First-principles data

## 4H-SiC, Cl_C-Ga_Si pair, 4H polytype, charge -1, spin 1/2, on the hexagonal site of C and the hexagonal site of Si, about C1 symmetry, nucleus: Cl with 2 Si at 2.15 to 2.45 Å and 1 Ga at 2.32 Å, part of the defect, 2.45 Å from the atom with the most spin
HSE06 results
remark: the isotropic part lacks core polarization; in a test radical the isotropic part was over 25% off the all-electron value
³⁵Cl isotropic HFCC: 18.2 MHz
b(³⁵Cl) (with A∥ = a + 2b): 2.69 MHz

## amorphous InGaO_x (In/Ga = 1/5), Ga atom (bonded to 4 O at 1.78 to 1.94 Å), defect-free, quenched sample 6
r²SCAN results
remark: such values missed their lab check; a learned potential made the glass; the sign means little, as η is near 1
C_Q(⁷¹Ga): -17.2 MHz
η (EFG): 0.91

## cubic SrTiO3 in Pm-3m, Gd_Sr center
DD-RSH-CAM results
remark: this method missed its lab check on levels
E_ZPL (hole capture, initial charge 0): 3.94 eV
Franck–Condon shift for hole capture at charge 0: 0.75 eV
mean phonon energy ħω for hole capture at q = 0: 94 meV
lower bound to the Huang-Rhys S factor for hole capture at a centre in charge state 0: 8.0
classical hole capture barrier (q = 0): 3.38 eV
vertical emission energy for radiative hole capture by the 0 state: 3.19 eV

## InP in F-43m, Ni on In's site at the P core of the 90° Shockley partial, Burgers vector 1/6⟨112⟩, line along ⟨110⟩, glide plane (111), core structure: glide set, with the double-period reconstruction, one defect per 16.7 Å of line
r²SCAN results
nearest-neighbor distance of Ni at the dislocation core, charge state -1: 2.26 Å
q_Löwdin(Ni) at the dislocation core, defect charge q = -1: 0.80 e
Hirshfeld magnetic moment of Ni at the dislocation core in charge state -1: 1.19 μB
separation between the most favourable binding site and the centre of the dislocation core in charge state -1: 2.5 Å
percentage excess in Voronoi volume, in the pristine core, at its preferred site in charge state -1: -0.1 %

## amorphous InGaO_x (In/Ga = 1/2), O atom (neighbours Ga at 1.84 Å (which has 5 O), Ga at 1.88 Å (5 O), In at 2.04 Å (5 O)), defect-free, quenched sample 1, 1 eV broadening, energy scale calibrated to ZnO's measured peak
r2SCAN with a full core hole results
remark: such values missed their lab check; a learned potential made the glass
oxygen K-edge photoabsorption onset (defined by σ reaching 0.25 Mb): 532.05 eV
normalized first moment of the O K-edge XAS spectrum over 528–548 eV: 539.23 eV
O K-edge XANES peak energy (peak 1 of 3): 534.1 eV
position of the 2nd of 3 oxygen K-edge absorption peaks: 538.8 eV
oxygen K-edge NEXAFS peak position (3rd peak out of 3): 547.0 eV

## gaseous Rh(CO)3, name: tricarbonylrhodium
binary-encounter-Bethe (BEB) theory on G0W0 levels//ωB97X-D3(BJ) results
remark: not checked against measurements
electron-impact ionisation rate coefficient for Maxwellian electrons at kT = 2 eV: 7e-16 m³/s
electron-impact ionisation rate coefficient for Maxwellian electrons at kT = 3 eV: 4.2e-15 m³/s
electron-impact ionisation rate coefficient for Maxwellian electrons at kT = 5 eV: 2.2e-14 m³/s
electron-impact ionisation rate coefficient for Maxwellian electrons at kT = 10 eV: 1.1e-13 m³/s

## (101)-oriented alpha-cristobalite SiO2 with 4.9 Q3 Si-OH surface sites per nm², band of the torsion of OH bonded to Si (the lower in wavenumber of 2 such; one mode per cell) at the reacting site after the step O-SiMe3* + SiH2(NEt2)2 → O-SiH2(NEt2)* + SiMe3(NEt2) (earlier: SiMe3(NMe2) binds at O-H and loses NMe2 as HNMe2), 1.6 nm² cell
rev-vdW-DF2 results
remark: not checked against measurements; the product may have lower forms
per-cell infrared absorption intensity for light polarized normal to the surface: 1.2 km/mol

## the reaction CH3OH* → CH2OH* + H* on Ir(111) precovered with 1.9 (EtCp) per nm², 1.61 nm² cell
r2SCAN+rVV10//rev-vdW-DF2 results
remark: the same calculation in rev-vdW-DF2 missed its lab check on clean surfaces' barriers; it binds differently on the clean surface; the clean surface's cell may differ in width
change in transition-state energy from the clean surface, with both energies relative to the gas: 0.16 eV

## SiH2Cl2 on AlN(10-10) capped by one F per surface Al and one H per surface N, coverage 1.08 per nm², intact
ωB97M-V//r2SCAN+rVV10 results
remark: not checked against measurements; at best metastable, as a reacted form is lower in r2SCAN+rVV10
binding energy to the surface (negative if bound): -0.53 eV

## a bilayer of HfSSe (S-Hf-Se from the bottom) on GaSe in AbbA AcB stacking, sites lettered from the bottom, anions in capitals, strained to a common lattice
optB86b-vdW results
remark: not checked against measurements; sensitive to the choice of valence shells
ΔE vs. AbbA BaC stacking: 59.52 meV per unit cell
van der Waals gap (distance between facing atomic planes): 3.658 Å

## N on O's site near the interface of amorphous Al2O3 on amorphous InGaZnO4, 2.5 Å into the amorphous InGaZnO4 from interface 1
HSE06 results
remark: one site in one model; a metastable level; this method missed its lab check
(0/-1) charge transition level above the VBM of amorphous InGaZnO4: 1.51 eV

## reactant complex of the gas-phase protolysis Cu(iPr-amd) + (CH3)3CNH2 → Cu((CH3)3CNH) + HiPr-amd, singlet; HiPr-amd: N,N'-diisopropylacetamidine, iPr-amd: N,N'-diisopropylacetamidinate
ωB97X-D3(BJ) results
Cu-N bond length (bond that breaks during the reaction): 1.88 Å
MBO(Cu–N) for the bond broken during the reaction: 0.78
H-N bond length (bond that breaks during the reaction): 1.02 Å
MBO(H–N) for the bond broken during the reaction: 0.95
Cu–N separation for the bond created by the reaction: 1.95 Å
Mayer bond order of the Cu–N bond formed in the reaction: 0.53